formula, symmetry, functional, plasma frequency [eV], rms Fermi velocity [×10⁵ m/s], resistivity times mean free path [×10⁻¹⁶ Ω m²], lowest plasma frequency [eV], highest plasma frequency [eV], resistivity times mean free path along best axis [×10⁻¹⁶ Ω m²]
Sn2Rh3Mg2, R-3m, r²SCAN, 4.90, 5.18, 12.2, 3.25, 5.54, 9.84
PtIrRhFe, Pmmm, r²SCAN, 4.96, 4.38, 9.66, 4.78, 5.08, 8.68
Rh2ReTi3, P4/mmm, r²SCAN, 4.26, 4.20, 11.9, 3.29, 4.67, 9.88
Cr6CN3, R3, r²SCAN, 1.63, 1.54, 30.3, 1.56, 1.77, 26.8
Ru7Mo, P-6m2, r²SCAN, 6.09, 4.97, 7.60, 5.89, 6.46, 6.30
BiSc6P2Te3, C2/m, r²SCAN, 2.18, 3.60, 39.7, 1.65, 2.95, 21.5
Pt6Rh5Mo, Immm, r²SCAN, 4.48, 3.10, 8.45, 4.19, 4.96, 7.05
Zn4Au4Ca3, Immm, r²SCAN, 4.90, 6.90, 14.9, 4.51, 5.44, 11.9